Calculated properties

According to DFT (r2SCAN), LiPr2AgO2Se2 (P-4m2) has a basal-plane hole effective mass of 0.64 m_e and a m*h,∥c of 2.2 m_e. According to r2SCAN+U, MnVCl4 (Imma) has a hole eff. mass (a direction) of 8.5 m_e, a hole mass along the b-axis of 17 m_e and a m*h,∥c of 30 m_e. According to DFT (r2SCAN), Ca3In2P4 (C2/c) has a hole effective mass along a direction 5° from [101] of 0.20 m_e, a hole mass along the b-axis of 0.57 m_e and a m* of holes at 23° from the c-axis of 0.80 m_e. At the DFT (r2SCAN) level, LiVO2F2 (P21/m) shows a hole mass along the b-axis of 0.75 m_e, an effective hole mass along a direction tilted 14° from the normal to the a–b plane of 11 m_e and a m* of holes at 14° from the a-axis of 44 m_e.